* Mg₃₀FeVO₃₂ [P4/mmm, no. 123], temperature: 300, mass of: V, mass: 92.9: Boltzmann equation in r2SCAN+U, with V's mass set to 92.9 r2SCAN+U BTE mode-averaged phonon linewidth normalized by frequency at 300 K with mass substitution on one element 0.83 %, proportion of heat-carrying phonon scattering caused by 4-phonon interactions at 300 K (Peierls-Boltzmann equation, r2SCAN with a Hubbard U correction, one element assigned a different mass) 3.5 %, mean free path Λ_50 at which the normalised cumulative κ_lat reaches 0.5 (r²SCAN+U BTE, one element's mass modified, T = 300 K) 179.1 nm
* BiFeO₄ [I4₁md, no. 109], temperature: 300, mass of: Bi, mass: 55.8: Boltzmann equation in r2SCAN+U, with Bi's mass set to 55.8 r2SCAN+U BTE mode-averaged phonon linewidth normalized by frequency at 300 K with mass substitution on one element 1.59 %, fraction of κ_L due to wave-like tunneling at 300 K from the r2SCAN+U Boltzmann transport equation with one element's atomic mass altered 4.18 %, proportion of heat-carrying phonon scattering caused by 4-phonon interactions at 300 K (Peierls-Boltzmann equation, r2SCAN with a Hubbard U correction, one element assigned a different mass) 5.2 %, mean free path Λ_50 at which the normalised cumulative κ_lat reaches 0.5 (r²SCAN+U BTE, one element's mass modified, T = 300 K) 35.6 nm